Simulation summary

* tetragonal Hf₂Ge (101)/hexagonal Ti₂AlN (0001) junction: r2SCAN+rVV10 ideal work of separation 3.79 J m-2, closest atomic contact across the interface 2.59 Å, contact potential difference -1.37 eV
* Ca5Sb3 on 6H-SiC(0001): r2SCAN meta-GGA interfacial energy 1.88 J m-2
* ScIn₃/N-terminated diamond (100) interface: r2SCAN meta-GGA interfacial energy 2.55 J m-2
* trigonal HfS₂ (0001)/monoclinic SrAl₄O₇ (100) heterostructure: r2SCAN+rVV10 with HSE06 band edges valence band offset of HfS₂ with respect to SrAl₄O₇ -0.30 eV, conduction band offset of HfS₂ with respect to SrAl₄O₇ -4.04 eV
* Ag₃Sn/4H-SiC (0001̄) interface: r2SCAN meta-GGA interfacial energy 1.64 J m-2
* 1L-α-In₂Se₃ (tetrahedral In down)/Ru (101̄0) interface: r2SCAN+rVV10 with HSE06 band edges (remark: the sheet didn't stay whole; this method failed a lab check: a barrier's change between two contacts, against spectra) electron injection barrier 0.334 eV, hole injection barrier 1.204 eV
* MgTiO₃ (101̄4)/Cu (001) interface: r2SCAN+rVV10 (remark: this method failed a lab check: a work of adhesion's change between two substrates) ideal work of separation 1.06 J m-2, work of adhesion (capped at twice the metal surface energy) 1.06 J m-2, contact angle (CA) 118 deg
* Zr2Rh on H-terminated diamond(111): r2SCAN with HSE06 band edges (remark: this method failed its lab check) electron injection barrier 4.11 eV, hole injection barrier 1.18 eV
* junction between GaSb and Cd₀.₆₂₅Mg₀.₃₇₅Se₀.₈₁₂₅Te₀.₁₈₇₅ on GaSb(110): HSE06 with spin–orbit coupling valence band offset of GaSb with respect to Cd₀.₆₂₅Mg₀.₃₇₅Se₀.₈₁₂₅Te₀.₁₈₇₅ 1.545 eV, theoretical energy gap of GaSb 0.593 eV, theoretical energy gap of Cd₀.₆₂₅Mg₀.₃₇₅Se₀.₈₁₂₅Te₀.₁₈₇₅ 1.860 eV
* 1L-W₀.₅Mo₀.₅Te₂/1L-PtTe₂: r2SCAN+rVV10 with HSE06 band edges (remark: this method failed a lab check: barrier for holes) valence band offset of PtTe2 with respect to W0.5Mo0.5Te2 0.433 eV
* MgO (110)/V (110) interface: r2SCAN+rVV10 with HSE06 band edges electron injection barrier 2.28 eV
* R-3m YOF(01-12) on Fm-3m Ag(111): r2SCAN+rVV10 (remark: an idealized interface; this method failed its lab check) frozen-ion A/C of the interface 1.8 m²/F, additional equivalent oxide thickness (EOT) with clamped ions 0.6 Å